## bare Si(100), with buckled dimers (p(2×2)), surface Si atom (bonded to 3 Si, and to O of the adsorbate; 0.4 Å below the adsorbate-free surface's top heavy atom) beside intact adsorbed acetylacetone (enol), coverage 0.85 per nm²
r2SCAN ΔSCF on r2SCAN+rVV10 geometries results
remark: at best metastable, as a reacted form is lower
Si 2p3/2 core-electron binding energy (CEBE) from the adsorbate-free substrate's vacuum level on a scale anchored to one measured line: 104.94 eV
Si 2p3/2 CLS relative to the substrate component: 0.70 eV
Si 2p3/2 XPS shift due to initial-state effects, measured from the substrate's own peak: 0.38 eV
ΔBE_final(Si 2p3/2) vs. substrate peak: 0.32 eV